Simulation summary

compound & case & method & remark & O 1s BE shift (initial state only) vs. mean O BE of the defect-free film [eV] & initial-state ΔBE(O 1s) vs. the same atom without the defect [eV] \\
\hline
amorphous-phase InGaZnO4 & O atom (bonded to 2 Ga and 1 Zn; 3.83 Å from the defect) at an O vacancy holding one H (charge -1; as H on metal; the missing O was bonded to 2 Ga and 1 Zn; nearest metals Ga at 1.6 Å, Zn at 1.6 Å, Ga at 1.9 Å, Zn at 3.6 Å and Ga at 3.8 Å) & r2SCAN & not checked against measurements; a learned potential made the glass; metals trap two of the electrons, and in HSE06 such forms are almost never as stable as charge +1; includes a lasting rearrangement of the glass; without the cell's charged background, about 0.2 eV higher per unit of positive charge; with the core hole its sign may differ & 0.56 & -0.13 \\